silanol-terminated alpha-cristobalite SiO2 (101) surface, 4.9 OH nm⁻², all single silanols, etch step (*O)SiF3 + HF(g) + H2O(g) → *OH + H2O(g) + SiF4(g) (HF breaking the last Si-O back bond, with H2O as the proton's relay; once the site has reacted with 2 HF), 1.63 nm² surface cell; r2SCAN+rVV10 (remark: this method missed its lab check on barriers); activation barrier (from an intermediate): 0.86 eV; transition-state energy (relative to the separated reactants): -0.53 eV; reverse barrier (from an intermediate): 0.63 eV; overall barrier (largest rise from any state to a later one, desorption included): 1.28 eV
hydroxylated α-Al2O3(0001) with 5.1 μ1-OH and 5.1 μ-OH per nm², etch step *Al + *OH + HCl(g) → *Al-Cl + H2O(g) (HCl turning OH into H2O), 1.37 nm² surface cell; RPBE//r2SCAN+rVV10 (remark: not checked against measurements; a barrierless path may exist; a higher saddle may lie on the way; the saddle covers only a later part of the step); activation barrier (from the start of the path): 0.05 eV; transition-state energy (relative to the separated reactants): -0.10 eV; overall barrier (largest rise from any state to a later one, desorption included): 0.13 eV
OH-covered bixbyite In2O3(111), bridging OH site density 3.4 per nm², reaction O-H* + MgCp2 → O-Mg(C5H5)* + CpH (first ligand exchange), 1.78 nm² surface cell; HSE06-D3(BJ)//r2SCAN+rVV10 (remark: r2SCAN+rVV10 missed its lab check on barriers; a higher saddle may lie on the way; a lower path may exist); activation barrier (from the adsorbed state): 1.50 eV; transition-state energy (relative to the separated reactants): -0.35 eV; reverse barrier (from the adsorbed products): 1.50 eV; overall barrier (largest rise from any state to a later one, desorption included): 1.50 eV
amorphous-phase HfSiO4, reaction Si-O + CH3OH → Si-OCH3 + H-O of one molecule with one Si-O bond, bond with the minimum transition-state energy among those sampled; r2SCAN+rVV10 (remark: barely checked against measurements; a learned potential made the glass; probably about 0.2 eV too low, to judge by coupled cluster on molecules; the search is unsure in glasses with a metal; the molecule may have easier ways to react; the attacked bond doesn't fully break; includes the molecule's move from another atom, where it may react more easily); activation barrier (from the molecule's lowest state beside the bond): 1.41 eV
amorphous-phase CaMgSi2O6, reaction Mg-O + NH3 → Mg-NH2 + H-O of one molecule with one Mg-O bond, bond with the minimum transition-state energy among those sampled; PBE0-D3(BJ) on r2SCAN+rVV10 geometries (remark: barely checked against measurements; a learned potential made the glass; probably about 0.2 eV too low, to judge by coupled cluster on molecules; the search is unsure in glasses with a metal; not counting bonds whose product is barely a minimum); activation barrier (from the molecule's lowest state beside the bond): 1.32 eV
otherwise clean InSb(110), reaction AsH3(g) + CH3* → AsH2* + CH4(g) (exchange with a surface group; the molecule's H atom bonds to the surface group's C atom, and the rest of the molecule stays on the surface) at a surface In atom, a neighbouring Sb bears H, 1.80 nm² cell; RPBE//r2SCAN+rVV10 (remark: not checked against measurements); activation barrier (from the adsorbed state): 1.07 eV; transition-state energy (relative to the separated reactants): 1.06 eV; reverse barrier (from the adsorbed products): 1.78 eV
Nb(110) clean surface, reaction Ti(NMe2)4 → Ti(NMe2)3* + NMe2* (dissociative adsorption), 1.23 nm² surface cell; rev-vdW-DF2//r2SCAN+rVV10 (remark: r2SCAN+rVV10 missed its lab check on barriers; its electronic state is in doubt); activation barrier (from the adsorbed state): 0.46 eV; transition-state energy (relative to the separated reactants): -2.09 eV; reverse barrier: 0.06 eV; overall barrier (largest rise from any state to a later one): 0.46 eV
clean Ge(111)-2×2 adatom surface, reaction Ge2H6(g) → Ge2H5* + H* (dissociative adsorption; Ge2H5 goes to the Ge adatom and H to the Ge rest atom) at an adatom and the nearest rest atom (bare Ge and bare Ge), 1.66 nm² surface cell; RPBE//r2SCAN+rVV10 (remark: r2SCAN+rVV10 missed its lab check on barriers; a lower path may exist); activation barrier (from the adsorbed state): 1.04 eV; transition-state energy (relative to the separated reactants): 1.23 eV; reverse barrier: 1.67 eV; overall barrier (largest rise from any state to a later one): 1.23 eV
bare Si0.5Ge0.5(100) with buckled dimers (p(2×2)), etch step CHF3(g) → CHF2 (on 1 Ge) + F (on 1 Si) (CHF3 breaking its C-F bond), 1.22 nm² surface cell; RPBE//r2SCAN+rVV10 (remark: not checked against measurements; one random arrangement of the alloy); activation barrier (from the adsorbed state): 0.87 eV; transition-state energy (relative to the separated reactants): 1.02 eV; reverse barrier: 2.54 eV; overall barrier (largest rise from any state to a later one): 1.02 eV
(10-10) surface of fluorinated wurtzite-type ZnO, 11.9 F atoms/nm², ligand transfer F* + CH3COCl → Cl* + CH3COF, which hands Cl to a top Zn atom (originally bonded to 4 F and 1 O), 1.34 nm² surface cell; RPBE//r2SCAN+rVV10 (remark: r2SCAN+rVV10 missed its lab check on barriers; a higher saddle may lie on the way; other bonds change too; the barrier may be largely the molecule's release from another site; the surface is metastable, as it has a lower form); activation barrier (from the adsorbed state): 1.16 eV
H-covered Ge(110), reaction Cl(g) + H* → HCl(g) (abstraction by a radical) at a surface Ge atom, 1.36 nm² cell; r2SCAN+rVV10 (remark: this method missed its lab check on barriers; no saddle was found); activation barrier (from the start of the path): 0.00 eV; overall barrier (largest rise from any state to a later one, desorption included): 0.22 eV
hydroxylated monoclinic HfO2(001), with 7.6 bridging OH per nm², reaction O-H* + O-SiH(NMe2)2* → (O)2SiH(NMe2)* + HNMe2 (later ligand exchange; following O-H* + SiH(NMe2)3 → O-SiH(NMe2)2* + HNMe2; the grafted Si is bonded to one O of the surface), 1.06 nm² cell; r2SCAN+rVV10 (remark: this method missed its lab check on barriers; a higher saddle may lie on the way; a lower path may exist); activation barrier: 0.86 eV